Relaxed structures from a DFT study of Li on Al's site next to Y on Al's site in AlN (P63mc)

They can include metastable forms, forms that only their symmetry keeps from distorting, and reference structures, such as a clean host or a free molecule. Many lattices were held, and may come from another functional. Learned potentials proposed many of the starting structures, and made any amorphous part.

A supercell with the defect (78 Al, 1 Li, 80 N and 1 Y atoms, charge -2), relaxed in r2SCAN:
160
Lattice="-12.4285 0 0 6.2142 -5.3817 9.9579 -1.5536 13.4542 0" pbc="T T T"
Al -7.749 4.507 0
Al -1.57 4.509 0
Al -12.431 7.182 0.003
Al -9.313 7.168 0.005
Al -10.864 9.876 0.001
Al -7.774 9.872 0
Al -4.655 9.879 0
Al -1.565 9.879 0.001
Al -6.215 12.561 0.008
N -9.045 1.949 1.803
N -0.275 1.951 1.804
N -7.762 -0.896 1.916
N -4.662 -0.9 1.914
N -1.558 -0.892 1.916
N -6.16 1.799 1.894
N -3.162 1.804 1.896
N -10.874 4.471 1.896
N -7.723 4.54 1.897
N -4.665 4.494 1.89
N -1.595 4.543 1.897
N -9.306 7.15 1.906
N -6.203 7.196 1.893
N -3.134 7.169 1.899
N 0 7.162 1.903
N -10.836 9.783 1.906
N -1.592 9.784 1.907
N -7.764 9.861 1.905
N -4.667 9.872 1.904
N -12.428 12.244 1.982
Y -10.874 0.858 2.248
Al -7.696 0.909 2.481
Al -4.661 0.891 2.499
Al -1.626 0.913 2.482
Al -9.263 3.64 2.479
Al -6.205 3.588 2.48
Al -3.117 3.596 2.48
Al -0.057 3.641 2.481
Al -10.873 6.272 2.485
Al -7.74 6.3 2.5
Al -4.672 6.277 2.493
Al -1.572 6.307 2.491
Al -9.301 8.939 2.497
Al -3.134 8.948 2.496
Al -6.21 8.978 2.496
Al 0.001 8.965 2.481
Al -10.856 11.573 2.486
Al -1.572 11.574 2.486
Al -7.77 11.655 2.495
Al -4.659 11.661 2.495
N -9.292 -1.823 4.411
N -6.209 -1.802 4.399
N -3.113 -1.799 4.4
N -0.029 -1.822 4.411
N -7.759 0.899 4.389
N -4.661 0.896 4.398
N -1.562 0.901 4.39
N -9.314 3.597 4.383
N -6.212 3.583 4.379
N -3.109 3.59 4.384
N -0.008 3.599 4.388
N -7.754 6.283 4.395
N -4.671 6.277 4.391
N -1.559 6.284 4.389
N 1.554 6.274 4.383
N -9.306 8.956 4.398
N -6.213 8.968 4.395
N -3.125 8.959 4.398
N 0 8.962 4.39
N 1.553 0.902 4.53
Al -7.768 -0.9 4.976
Al -4.661 -0.898 4.981
Al -1.553 -0.899 4.976
Al 1.553 -0.923 4.951
Al -9.315 1.799 4.998
Al -6.213 1.797 4.987
Al -3.11 1.799 4.985
Al -0.006 1.8 4.998
Al -7.759 4.487 4.983
Al -4.666 4.484 4.982
Al -1.561 4.492 4.984
Al 1.556 4.483 4.978
Al -9.316 7.165 4.984
Al -6.212 7.184 5.023
Al -3.117 7.169 4.986
Al 0 7.172 4.98
Al -7.76 9.858 5.004
Al -4.669 9.861 5.004
Al -1.561 9.851 4.981
Al 1.561 9.851 4.981
N -6.21 -3.59 6.903
N -3.111 -3.588 6.903
N 0.002 -3.598 6.876
N 3.105 -3.597 6.876
N -7.772 -0.888 6.874
N -4.66 -0.889 6.873
N -1.549 -0.887 6.873
N 1.553 -0.917 6.878
N -6.212 1.795 6.883
N -3.109 1.796 6.88
N -0.015 1.81 6.895
N 3.121 1.806 6.893
N -7.761 4.477 6.865
N -4.664 4.473 6.864
N -1.558 4.489 6.882
N 1.555 4.486 6.878
N -9.327 7.17 6.862
N -6.213 7.188 6.913
N -3.104 7.172 6.863
N 0 7.168 6.876
Al 1.554 0.892 7.43
Al -6.218 -1.782 7.46
Al -3.103 -1.781 7.461
Al 0 -1.801 7.458
Al 3.107 -1.8 7.459
Al -7.767 0.903 7.475
Al -4.66 0.901 7.474
Al -1.556 0.903 7.473
Al -6.214 3.595 7.48
Al -3.114 3.594 7.482
Al -0.002 3.599 7.478
Al 3.115 3.598 7.484
Al -7.771 6.273 7.517
Al -4.657 6.271 7.518
Al -1.561 6.284 7.484
Al 1.56 6.281 7.482
Al -3.103 8.955 7.462
Al 0 8.962 7.468
Al 3.102 8.954 7.462
Al -6.214 8.966 7.596
N -1.522 -4.493 9.342
N 4.628 -4.49 9.342
N -6.239 -1.727 9.34
N -3.082 -1.727 9.34
N 1.547 0.891 9.349
N -7.9 6.197 9.331
N -4.528 6.194 9.331
N 1.554 -4.485 9.362
N 0.001 -1.796 9.364
N 3.105 -1.792 9.365
N -4.659 0.903 9.373
N -1.54 0.909 9.366
N 4.652 0.913 9.37
N -6.215 3.581 9.374
N -3.089 3.557 9.372
N 0.002 3.599 9.373
N 3.087 3.566 9.373
N -1.531 6.283 9.379
N 1.531 6.287 9.377
N -4.661 -4.323 9.473
Al -6.279 -3.529 9.902
Al -3.042 -3.53 9.901
Al -4.661 -0.898 9.946
Al 1.551 -0.895 9.946
Al 0.008 1.806 9.948
Li -6.214 7.062 9.924
Al 0.007 -3.593 9.954
Al 3.1 -3.589 9.955
Al 3.091 1.793 9.953
Al -3.128 7.159 9.953
Al 3.127 7.162 9.953
